Calculated properties

With r²SCAN, we obtain for AlGaIn2P4 in #115 a mass density of 4.084 g/cm^3, a mean nearest-neighbour (NN) spacing of 2.424 Å, a lattice constant a of 4.008 Å, a c lattice constant of 11.39 Å and a mean bond length between the P site and its 4 nearest neighbours of 2.461 Å.